Compound & Case & Method & Result \\
\hline
Si(100)-(2×1) fully terminated by H–Si–Si–NH$_2$ dimers, all oriented the same way along the row & reaction N-H* + GaMe3 → N-GaMe2* + CH4 (first ligand exchange), cell area 1.18 nm² & r2SCAN+rVV10 & change in the cell's outward dipole (at the transition state, from the surface before the step) -0.14 e Å; Hirshfeld charge of the reacting N atom (at the transition state) -0.29 e; Hirshfeld charge of the reacting H atom (at the transition state) 0.05 e; Hirshfeld charge of the reacting Ga atom (at the transition state) 0.43 e; Hirshfeld charge of the reacting C atom (at the transition state) -0.23 e; change in the cell's outward dipole (after the step, with any gaseous product gone, from the surface before the step) -0.18 e Å \\
low-cristobalite SiO$_2$(101) carrying 4.9 single silanol (≡Si–OH) sites per nm² & etch step (*NH)SiF3 + HF(g) + H2O(g) → *NH2 + H2O(g) + SiF4(g) (HF breaking the last Si-N back bond, with H2O as the proton's relay), cell area 1.63 nm² & r2SCAN+rVV10 & change in the cell's outward dipole (after the step, with any gaseous product gone, from the surface before the step) 0.18 e Å \\